At the r²SCAN+rVV10 level, hexagonal CsTmS2 in P6_3/mmc, No. 194 shows a mean atomic volume of 28 Å^3/atom.
At the PET-MAD (on structures that it relaxed, not DFT) level, a (01-12)-oriented surface of rhombohedral PtAu in R-3m, No. 166 shows an Ea(H2O(g) dissociative adsorption, MLIP//MLIP) of 0.69 eV and a ΔE‡(H2O* dissociation, MLIP//MLIP) of 1.08 eV.
According to r2SCAN meta-GGA, trigonal LiGdPt2P2 in P-3m1, No. 164 has a crystal density of 10.47 g/cm^3, a formation energy with respect to competing phases of 57 meV per atom, a crystal binding energy relative to isolated atoms of 5.04 eV atom⁻¹ and an electronic DOS g(EF) of 0.33 per eV per atom.
According to r2SCAN meta-GGA, triclinic PbZn26OS26 in P1, No. 1 has a crystal density of 4.32 g/cm^3 and a crystal binding energy relative to isolated atoms of 3.21 eV atom⁻¹.
According to DFT (PBE), KTh4Si5 in Cmcm has a mean atomic volume of 26 Å^3/atom.
At the r²SCAN+rVV10 level, orthorhombic KSrSb in Pnma, No. 62 shows a mean atomic volume of 39 Å^3/atom.
According to r²SCAN+rVV10, laurionite-type Sr(OH)I has a net magnetic moment μ of 0.0 Bohr magnetons per atom.
According to r2SCAN meta-GGA, Ru: the Ru(0001) surface with 1 O and 2 H added, structure 32d49c has a total energy change from the initial state of -1.10 eV.
According to r2SCAN meta-GGA, DyCo2NiB2 in Cmmm (remark: 4f moments left out) has a net magnetic moment μ of 0.0 Bohr magnetons per atom.
According to VASP (PBEsol), beryllium-doped GaSb with a dopant concentration of 10^20.37 cm⁻³, annealed at 400 °C after growth at 400 °C, an anion share of 1 and a hydrogen partial pressure of 10^−1 bar has a base-10 logarithm of the hole concentration per cm³ of 20.37, an acceptor ionisation energy of 0.0100 eV and a chemical potential excess over saturation of 0.0434 eV.
At the VASP (PBEsol) level, Si with 1×10¹⁶ cm⁻³ Ga at +0.3% strain (remark: the next with an even envelope) shows a separation from the next energy level of 20.0 meV.
According to r2SCAN meta-GGA, tetragonal HfHg in P4/nmm, No. 129 (ISPIN = 1) has a crystal density of 14.69 g/cm^3, a crystal binding energy relative to isolated atoms of 3.50 eV atom⁻¹ and an electronic DOS g(EF) of 0.693 per eV per atom.
According to r2SCAN meta-GGA, monoclinic SnO(SO4) in C2/c, No. 15 has a mean atomic volume of 13 Å^3/atom.
According to vdW-DF3-opt2, orthorhombic BaBiO2I in Cmcm, No. 63 has a calculated energy gap of 2.9 eV.
According to DFT (PBE), orthorhombic Li4La3Ge4 in Immm, No. 71 has a net magnetic moment μ of 0.0 Bohr magnetons per atom.
According to HSE06, with the vacuum from r²SCAN+rVV10, the (001) surface of TaS2Cl2 in C2/m has a HSE06 ionization potential of 5.74 eV and an E_vac − E_CBM (HSE06, most stable face) of 3.59 eV.